DFT results

| compound | case | method | remark | thermochemical threshold at 0 K [eV] |
|---|---|---|---|---|
| gas-phase ion-pair formation e⁻ + LaCl2(SMe) → LaCl2⁺ + SMe⁻ + e⁻ | - | CCSD(T)//ωB97X-D3(BJ) | not checked against measurements | 7.87 |
| gas-phase dissociative ionization e⁻ + AsH2(OtBu) → AsH(OtBu) + H⁺ + 2 e⁻ | - | ωB97M-V//ωB97X-D3(BJ) | not checked against measurements | 16.33 |
| gas-phase dissociative electron attachment e⁻ + AlMe3(thf) → AlMe3⁻ + THF | thf: tetrahydrofuran | ωB97M-V//ωB97X-D3(BJ) | not checked against measurements | 1.17 |
| gas-phase dissociative ionization e⁻ + LaCl2(NHMe) → LaCl2⁺ + NHMe + 2 e⁻ | - | PBE0-D3(BJ)//ωB97X-D3(BJ) | not checked against measurements | 9.73 |
| gas-phase ion-pair formation e⁻ + Ta(NtBu)(OH) → Ta(OH)⁻ + NtBu⁺ (rearranged) + e⁻ | - | PBE0-D3(BJ)//ωB97X-D3(BJ) | not checked against measurements | 11.41 |
| formation of the TiF2⁺/F⁻ ion pair in electron collisions with free TiF3 molecules | - | B2GP-PLYP-D3(BJ)//ωB97X-D3(BJ) | not checked against measurements | 10.85 |
| H2NO + H⁺ + 2e⁻ channel in the electron ionization of gas-phase NH2OH | parent molecule: hydroxylamine | CCSD(T)//ωB97X-D3(BJ) | - | 16.87 |
| dissociative electron attachment to gas-phase PdI producing Pd⁻ and I | - | ωB97M-V//ωB97X-D3(BJ) | not checked against measurements; includes a large, rough spin-orbit shift | 1.68 |
| gas-phase dissociative electron attachment e⁻ + Se(tBu)Cl → Se(tBu)⁻ + Cl | - | r²SCAN-D4//ωB97X-D3(BJ) | not checked against measurements | 0.91 |
| gas-phase dissociative electron attachment e⁻ + i-C3F7CN → CF3CFCN + CF3⁻ | parent molecule: heptafluoroisobutyronitrile | PBE0-D3(BJ)//ωB97X-D3(BJ) | not checked against measurements | 1.62 |
| gas-phase dissociative electron attachment e⁻ + GeMe3(NSi2H6) → GeMe3 + NSi2H6⁻ | - | B2GP-PLYP-D3(BJ)//ωB97X-D3(BJ) | not checked against measurements | 1.36 |
| gas-phase dissociative electron attachment e⁻ + FeCp(SiH3)(CO)2 → Fe(SiH3)(CO)2 + Cp⁻ | - | r²SCAN-D4//ωB97X-D3(BJ) | not checked against measurements; the double hybrid and the other functionals disagree; a ground state's spin is unsure | 2.64 |